{"formula": "hexagonal ZnCuHf", "sg": "P-6m2", "xc": "PBEsol", "ρ0λ within the basal plane [10⁻¹⁶ Ω m²]": 14.11, "c-axis resistivity scaling figure of merit (ρ0λ) [10⁻¹⁶ Ω m²]": 5.130}
{"formula": "trigonal NbTaV", "sg": "P3m1", "xc": "r2SCAN", "ρ0λ within the basal plane [10⁻¹⁶ Ω m²]": 6.023, "c-axis resistivity scaling figure of merit (ρ0λ) [10⁻¹⁶ Ω m²]": 5.655}
{"formula": "trigonal VZr2C2N", "sg": "P-3m1", "xc": "PBEsol", "ρ0λ within the basal plane [10⁻¹⁶ Ω m²]": 17.38, "c-axis resistivity scaling figure of merit (ρ0λ) [10⁻¹⁶ Ω m²]": 36.06, "Poisson's ratio (Hill)": 0.212, "polycrystalline P-wave velocity [km s⁻¹]": 8.767, "vt (polycrystal) [km s⁻¹]": 5.297, "Debye temperature (elastic) [K]": 782.3}
{"formula": "Sc3S2", "sg": "R-3m", "xc": "PBEsol", "ρ0λ within the basal plane [10⁻¹⁶ Ω m²]": 22.75, "c-axis resistivity scaling figure of merit (ρ0λ) [10⁻¹⁶ Ω m²]": 18.26, "Poisson's ratio (Hill)": 0.272, "polycrystalline P-wave velocity [km s⁻¹]": 6.612, "vt (polycrystal) [km s⁻¹]": 3.702, "Debye temperature (elastic) [K]": 460.8}
{"formula": "tetragonal GaMoW", "sg": "I4mm", "xc": "r2SCAN", "ρ0λ within the basal plane [10⁻¹⁶ Ω m²]": 9.938, "c-axis resistivity scaling figure of merit (ρ0λ) [10⁻¹⁶ Ω m²]": 7.736}
{"formula": "tetragonal CuMgCa", "sg": "P4/nmm", "xc": "PBEsol", "ρ0λ within the basal plane [10⁻¹⁶ Ω m²]": 9.656, "c-axis resistivity scaling figure of merit (ρ0λ) [10⁻¹⁶ Ω m²]": 16.94, "Poisson's ratio (Hill)": 0.292, "polycrystalline P-wave velocity [km s⁻¹]": 4.665, "vt (polycrystal) [km s⁻¹]": 2.528, "Debye temperature (elastic) [K]": 297.7}
{"formula": "Ta2Ir", "sg": "I4/mmm", "xc": "PBEsol", "ρ0λ within the basal plane [10⁻¹⁶ Ω m²]": 6.660, "c-axis resistivity scaling figure of merit (ρ0λ) [10⁻¹⁶ Ω m²]": 8.322}
{"formula": "NbAuAl", "sg": "P-6m2", "xc": "r2SCAN+rVV10", "ρ0λ within the basal plane [10⁻¹⁶ Ω m²]": 15.48, "c-axis resistivity scaling figure of merit (ρ0λ) [10⁻¹⁶ Ω m²]": 18.91}
{"formula": "tetragonal ZnSrBa2", "sg": "P4/mmm", "xc": "optB88-vdW", "ρ0λ within the basal plane [10⁻¹⁶ Ω m²]": 22.79, "c-axis resistivity scaling figure of merit (ρ0λ) [10⁻¹⁶ Ω m²]": 22.52}
{"formula": "rhombohedral AlZnCuY", "sg": "R3m", "case": "at the lattice parameters of CaCuZnAl", "xc": "PBEsol", "ρ0λ within the basal plane [10⁻¹⁶ Ω m²]": 12.29, "c-axis resistivity scaling figure of merit (ρ0λ) [10⁻¹⁶ Ω m²]": 18.47}
{"formula": "tetragonal Rh2Ru", "sg": "I4/mmm", "xc": "r2SCAN", "ρ0λ within the basal plane [10⁻¹⁶ Ω m²]": 4.008, "c-axis resistivity scaling figure of merit (ρ0λ) [10⁻¹⁶ Ω m²]": 6.737}
{"formula": "anti-CdI2-type Ta2C", "xc": "SG4", "ρ0λ within the basal plane [10⁻¹⁶ Ω m²]": 24.66, "c-axis resistivity scaling figure of merit (ρ0λ) [10⁻¹⁶ Ω m²]": 19.96}
{"formula": "rhombohedral Pd2Mo", "sg": "R-3m", "xc": "PBEsol", "ρ0λ within the basal plane [10⁻¹⁶ Ω m²]": 5.348, "c-axis resistivity scaling figure of merit (ρ0λ) [10⁻¹⁶ Ω m²]": 8.920}
{"formula": "rhombohedral Au2RhBa", "sg": "R-3m", "case": "at the lattice parameters of BaRhCu2", "xc": "PBEsol", "ρ0λ within the basal plane [10⁻¹⁶ Ω m²]": 10.51, "c-axis resistivity scaling figure of merit (ρ0λ) [10⁻¹⁶ Ω m²]": 28.41}
{"formula": "MgZrRuAg", "sg": "P4mm", "case": "on the lattice of MgZrRuRh", "xc": "PBEsol", "ρ0λ within the basal plane [10⁻¹⁶ Ω m²]": 13.45, "c-axis resistivity scaling figure of merit (ρ0λ) [10⁻¹⁶ Ω m²]": 9.499}
{"formula": "rhombohedral VHf2C2", "sg": "R-3m", "xc": "PBEsol", "ρ0λ within the basal plane [10⁻¹⁶ Ω m²]": 11.31, "c-axis resistivity scaling figure of merit (ρ0λ) [10⁻¹⁶ Ω m²]": 15.16, "Poisson's ratio (Hill)": 0.345, "polycrystalline P-wave velocity [km s⁻¹]": 4.780, "vt (polycrystal) [km s⁻¹]": 2.323, "Debye temperature (elastic) [K]": 331.2}
{"formula": "Pt", "sg": "Fm-3m", "case": "+3% uniaxial strain along [111]", "xc": "SCAN+rVV10", "ρ0λ within the basal plane [10⁻¹⁶ Ω m²]": 3.415, "c-axis resistivity scaling figure of merit (ρ0λ) [10⁻¹⁶ Ω m²]": 4.098, "total energy per atom referenced to zero strain [meV atom⁻¹]": 4.382, "uniaxial stress σ (positive in tension) [GPa]": 3.959}
{"formula": "tetragonal Ir2HfY", "sg": "P4/mmm", "xc": "r2SCAN", "ρ0λ within the basal plane [10⁻¹⁶ Ω m²]": 20.10, "c-axis resistivity scaling figure of merit (ρ0λ) [10⁻¹⁶ Ω m²]": 8.320}
{"formula": "hexagonal LaY", "sg": "P-6m2", "xc": "r2SCAN", "ρ0λ within the basal plane [10⁻¹⁶ Ω m²]": 14.42, "c-axis resistivity scaling figure of merit (ρ0λ) [10⁻¹⁶ Ω m²]": 14.57}
{"formula": "hexagonal BaAsSi", "sg": "P-6m2", "xc": "PBEsol", "ρ0λ within the basal plane [10⁻¹⁶ Ω m²]": 12.94, "c-axis resistivity scaling figure of merit (ρ0λ) [10⁻¹⁶ Ω m²]": 24.38}
{"formula": "rhombohedral ScCaTeSe", "sg": "R3m", "case": "at the lattice parameters of CaYTeSe", "xc": "PBEsol", "ρ0λ within the basal plane [10⁻¹⁶ Ω m²]": 16.85, "c-axis resistivity scaling figure of merit (ρ0λ) [10⁻¹⁶ Ω m²]": 33.39}
{"formula": "tetragonal Rh2SrB2N", "sg": "I4/mmm", "xc": "PBEsol", "ρ0λ within the basal plane [10⁻¹⁶ Ω m²]": 11.08, "c-axis resistivity scaling figure of merit (ρ0λ) [10⁻¹⁶ Ω m²]": 58.41, "Poisson's ratio (Hill)": 0.325, "polycrystalline P-wave velocity [km s⁻¹]": 6.293, "vt (polycrystal) [km s⁻¹]": 3.203, "Debye temperature (elastic) [K]": 462.6}
{"formula": "trigonal NbVP2", "sg": "P-3m1", "xc": "r2SCAN", "ρ0λ within the basal plane [10⁻¹⁶ Ω m²]": 16.04, "c-axis resistivity scaling figure of merit (ρ0λ) [10⁻¹⁶ Ω m²]": 15.14}
{"formula": "NiZnAl", "sg": "P42/mmc", "case": "on the lattice of NiZnGa", "xc": "r2SCAN", "ρ0λ within the basal plane [10⁻¹⁶ Ω m²]": 9.230, "c-axis resistivity scaling figure of merit (ρ0λ) [10⁻¹⁶ Ω m²]": 13.48}